Compound & Space group & System & Functional & Remark & Result \\
\hline
hydroxylated m-HfO$_2$($\bar{1}$11) with 2.3 terminal and 2.3 bridging OH groups per nm² & - & band of the bend of OH bonded to two Hf (the 3rd highest in wavenumber of 5 such; one mode per cell) at the reacting site before the step O-H* + O-HfCl3* → (O)2HfCl2* + HCl (earlier: HfCl4 binds at O-H and loses Cl as HCl), 1.3 nm² cell & rev-vdW-DF2 & such values missed their lab check in r2SCAN+rVV10 & ω$_{harm}$ 763 cm⁻¹ \\
gas-phase reaction AlH3(NMe3) + HF → AlH2F(NMe3) + H2 & - & - & ωB97M(2)//PBE0-D3(BJ) & - & ΔH$_{rxn}$ at 298 K -181.1 kJ/mol \\
bare Ru(0001) slab & - & RuO4 adsorbed on a full inhibitor layer of HCOOH (bound by HCOOH → CHO2* + ½ H2; 7.6 per nm²), 1.57 nm² cell, gas at 10 Pa & transition-state theory on r²SCAN+rVV10 & not checked against measurements; with estimated vibrations & base-10 logarithm of the equilibrium fractional coverage of the intact adsorbate at 250 °C, without reactions 0.0 \\
Au & Fm$\bar{3}$m & isolated [100] wire in vacuum, 1.56 nm in diameter,, 45 atoms per repeat & r²SCAN & not checked against measurements & per-atom excess energy E$_{exc}$ vs. bulk (0 K) 0.320 eV/atom; excess energy normalized by the nominal surface area at 0 K 1.14 J m-2 \\
BN & F$\bar{4}$3m & $\mathrm{Cu_{i}}$, charge +1, no free-carrier scattering & HSE06 (partly with r²SCAN force constants) + T-matrix and Boltzmann transport & the same calculation in r2SCAN missed its lab check on dopants that give free carriers; the defect's scattering is probably a little low; may not be converged in the phonon mesh; from a small supercell, whose images affect the defect strongly & number density of defects degrading the 300 K lattice thermal conductivity by 10% 2.4e+18 cm^-3; number density of defects degrading the 300 K lattice thermal conductivity by 50% 3.2e+19 cm^-3 \\
free-standing (110) film of 10 cation layers cut from zinc blende (F-43m) AlN & - & indexed on a 4.4 × 4.4 × 4.4 Å cell, 2×2 cell, with 3 H2O taken up on each face per 54 Å² cell & PBEsol on r²SCAN+rVV10 geometries & the same calculation in r2SCAN+rVV10 missed its lab check & surface energy γ (mean of both faces, relative to the crystal and free H2O at 0 K) -0.41 J m-2; integral adsorption energy per H$_2$O, starting from the uncovered film (negative for exothermic uptake) -3.211 eV \\
InN(11$\bar{2}$0) surface without adsorbates & - & reaction Be (adatom) + In (top layer) → Be (top layer) + In (adatom) (incorporation of an adatom), 1.40 nm² cell & r²SCAN+rVV10 & - & Bader charge of the Be atom (as an adatom) 1.02 e; Bader charge of the Be atom (in the top layer) 1.71 e \\
antiparallel bilayer SnS$_2$ sliding from AbC AcB to AbC BaC stacking & - & at +4% biaxial strain, sites lettered from the bottom, anions in capitals & optB86b-vdW & not checked against measurements & lattice constant set equal to that of the correspondingly strained monolayer 3.816 Å; shift in the vacuum electrostatic potential step, Δ(V$_{above}$ − V$_{below}$) -68.0 mV; switchable P_2D (half the absolute change in vertical dipole per area) 0.301 pC/m; single-layer 2D elastic constant C$_{11}$ 51.7 N/m; single-layer 2D elastic constant C$_{12}$ 10.5 N/m \\
amorphous In-Ga-Zn oxide (In:Ga:Zn = 2:2:1) & - & O atom (of a hydroxyl; neighbours In at 2.17 Å (which has 6 O), In at 2.26 Å (5 O), In at 2.46 Å (6 O); H at 0.988 Å; 0.99 Å from the defect) at interstitial H (charge -1; as a hydroxyl; nearest metals Zn at 2.5 Å, In at 2.6 Å, In at 2.6 Å, Zn at 2.9 Å and Ga at 3.0 Å) & r²SCAN ΔSCF & a learned potential made the glass; metals trap two of the electrons, and in HSE06 such forms are almost never as stable as charge +1; includes a lasting rearrangement of the glass; without the cell's charged background, about 0.2 eV higher per unit of positive charge & ΔE$_B$(O 1s) with respect to the pristine-film O average 0.81 eV \\
the gas-phase dissociative ionization e⁻ + WF(NH2) → WF⁺ + NH2 + 2 e⁻ & - & - & PBE0-D3(BJ)//ωB97X-D3(BJ) & not checked against measurements; a ground state's spin is unsure & 0 K thermochemical limit for the reaction 12.26 eV \\
a-InGaZnO (In:Ga:Zn = 1:1:4) & - & Zn atom (bonded to 4 O at 1.94 to 1.99 Å) (the lower in coupling of 2 such), defect-free, quenched sample 3 & HSE06 on r²SCAN geometries & such values missed their lab check; a learned potential made the glass; the sign means little, as η is near 1 & ⁶⁷Zn NQCC (C_Q) -12.3 MHz \\
amorphous In-Ga oxide (In:Ga = 1:2) & - & O atom (neighbours Ga at 1.85 Å (which has 3 O), Ga at 1.87 Å (4 O), Ga at 2.06 Å (6 O); 2.7 Å from the defect) at an O vacancy (charge +1; the missing O was bonded to 1 In and 2 Ga; nearest metals Ga at 1.5 Å, Ga at 1.9 Å, In at 2.4 Å, Ga at 3.5 Å and Ga at 3.5 Å) & LAK on r²SCAN geometries & a learned potential made the glass; this form is never the stable one in HSE06 & s contribution to the local spin moment in the PAW sphere 0.004 electrons; l = 1 projected spin population in the atom's PAW augmentation sphere 0.066 electrons \\
gas-phase negative ion formation via e⁻ + WSF → WS + F⁻ & - & - & r²SCAN-D4//ωB97X-D3(BJ) & not checked against measurements; a ground state's spin is unsure & 0 K thermochemical limit for the reaction 3.19 eV \\
exchange reaction MoOCl$_3$(g) + BH$_3$(g) → MoH(O)Cl$_2$(g) + BH$_2$Cl(g) & - & - & transition-state theory with Eckart tunneling on PBE0-D3(BJ)//ωB97X-D3(BJ) & not checked against measurements; in ωB97M-V at 300 °C it's limited by collisions, so only an upper bound; overstated, as the saddle lies below the reactants & log10 k$_{HPL}$ at 100 °C (k in cm³/molecule/s) -9.2; log10 k$_{HPL}$ at 200 °C (k in cm³/molecule/s) -9.2; log10 k$_{HPL}$ at 300 °C (k in cm³/molecule/s) -9.1; log10 k$_{HPL}$ at 400 °C (k in cm³/molecule/s) -9.2 \\
gas-phase ion-pair formation e⁻ + Nb(NtBu)Br → Nb(NtBu)⁺ + Br⁻ + e⁻ & - & - & ωB97M-V//ωB97X-D3(BJ) & not checked against measurements & 0 K thermochemical limit for the reaction 7.12 eV \\
a-InGaZnO (In:Ga:Zn = 2:1:2) & - & In atom (neighbours O at 2.10, 2.10, 2.19, 2.20, 2.23 and 2.31 Å; nearest metal Ga at 3.04 Å; 4.02 Å from the defect) at an O vacancy (charge +1; the missing O was bonded to 2 Ga and 1 Zn; nearest metals Ga at 1.6 Å, Ga at 1.9 Å, Zn at 2.1 Å, Zn at 3.0 Å and In at 3.2 Å) & LAK on r²SCAN geometries & not checked against measurements; a learned potential made the glass; the isotropic part lacks core polarization; this form is never the stable one in HSE06 & a$_{iso}$(¹¹⁵In) 19.4 MHz; principal ¹¹⁵In hyperfine coupling constant of least magnitude 18.4 MHz; A$_{mid}$(¹¹⁵In) (hyperfine principal value of intermediate magnitude) 19.2 MHz; principal hyperfine parameter A$_{ii}$ of ¹¹⁵In (largest in magnitude) 20.6 MHz \\